Cu$_{3}$TeS$_{3}$F (space group R3m, No. 160) was studied in r2SCAN meta-GGA, where its average LO phonon energy equals 20 meV.
SrMg$_{2}$Sb$_{2}$ (space group P$\bar{3}$m1, No. 164) was studied in r2SCAN+rVV10 and r2SCAN, where its average LO phonon energy equals 25 meV.
Within r2SCAN+rVV10 and r2SCAN, TlErS2 (space group R-3m) is found to have an average LO phonon energy of 28 meV.
uranium dinitride (space group Fm$\bar{3}$m, No. 225) was studied in r2SCAN meta-GGA, where its average LO phonon energy equals 73 meV.
double perovskite Sr$_{2}$InSbO$_{6}$ was studied in r2SCAN meta-GGA, where its average LO phonon energy equals 59 meV.
orthorhombic Sr2Si (space group Pnma) was studied in r2SCAN meta-GGA, where its average LO phonon energy equals 25 meV.
Within r2SCAN+rVV10 and r2SCAN, Rb₂HgSnTe₄ (space group No. 121) is found to have an average LO phonon energy of 15 meV.
Within r2SCAN+rVV10 and r2SCAN, AlSbO$_{3}$ (space group R$\bar{3}$, No. 148) is found to have an average LO phonon energy of 84 meV.
Within r2SCAN meta-GGA, ordered K$_{0.75}$Li$_{0.25}$Si (space group Pnma, No. 62) is found to have an average LO phonon energy of 18 meV.
Within r2SCAN meta-GGA, Ca$_{2}$Ti$_{2}$O$_{5}$Se$_{2}$ (space group C2/m, No. 12) is found to have an average LO phonon energy of 61 meV.
NaTmS$_{2}$ (space group R$\bar{3}$m, No. 166) was studied in r2SCAN meta-GGA, where its average LO phonon energy equals 38 meV.
Hf$_{2}$TiPt$_{4}$Sb$_{4}$ (space group I$\bar{4}$2m, No. 121) was studied in r2SCAN meta-GGA, where its average LO phonon energy equals 24 meV.
Within r2SCAN+rVV10 and r2SCAN, RbAuSe (space group Cmcm, No. 63) is found to have an average LO phonon energy of 13 meV.
Within r2SCAN+rVV10 and r2SCAN, BaAl$_{2}$Te$_{2}$Se$_{2}$ (space group Cccm, No. 66) is found to have an average LO phonon energy of 21 meV.
Within r2SCAN+rVV10 and r2SCAN, BaSrMgAs$_{2}$ (space group Cmc2$_{1}$, No. 36) is found to have an average LO phonon energy of 23 meV.
Within r2SCAN meta-GGA, MgZn7Se8 (space group F-43m) is found to have an average LO phonon energy of 32 meV.
Within r2SCAN meta-GGA, potassium iodate (space group R3c, No. 161) is found to have an average LO phonon energy of 28 meV.
La$_{3}$BO$_{3}$N$_{2}$ (space group Pnma, No. 62) was studied in r2SCAN meta-GGA, where its average LO phonon energy equals 59 meV.
Within r2SCAN meta-GGA, normal spinel magnesium orthotitanate is found to have an average LO phonon energy of 91 meV.
Within r2SCAN meta-GGA, LuBiO$_{4}$ (space group C2/c, No. 15) is found to have an average LO phonon energy of 50 meV.
CuGeIrS4 (space group Imma) was studied in r2SCAN meta-GGA, where its average LO phonon energy equals 26 meV.
BaLaCuSe3 (space group Cmcm) was studied in r2SCAN+rVV10 and r2SCAN, where its average LO phonon energy equals 21 meV.
Within r2SCAN+rVV10 and r2SCAN, CsPrS2 (space group R-3m) is found to have an average LO phonon energy of 33 meV.
YCuSnS₃ (space group No. 40) was studied in r2SCAN meta-GGA, where its average LO phonon energy equals 31 meV.
SrMo$_{2}$O$_{4}$(AsO$_{4}$)$_{2}$ (space group P2$_{1}$/c, No. 14) was studied in r2SCAN meta-GGA, where its average LO phonon energy equals 52 meV.
stannite Cu$_{2}$ZnSiTe$_{4}$ was studied in r2SCAN+rVV10 and r2SCAN, where its average LO phonon energy equals 26 meV.
NaSm$_{3}$GeS$_{7}$ (space group P6$_{3}$, No. 173) was studied in r2SCAN meta-GGA, where its average LO phonon energy equals 32 meV.
Within r2SCAN meta-GGA, TiCoBi (space group F-43m) is found to have an average LO phonon energy of 37 meV.
Within r2SCAN meta-GGA, AgZn$_{2}$AlO$_{4}$ (space group I$\bar{4}$2m, No. 121) is found to have an average LO phonon energy of 61 meV.
GaAl(BO$_{3}$)$_{2}$ (space group R$\bar{3}$, No. 148) was studied in r2SCAN meta-GGA, where its average LO phonon energy equals 91 meV.
Mg$_{2}$Si$_{5}$N$_{8}$ (space group Cc, No. 9) was studied in r2SCAN meta-GGA, where its average LO phonon energy equals 79 meV.
TaMnCoAl (space group F-43m) was studied in r2SCAN meta-GGA, where its average LO phonon energy equals 40 meV.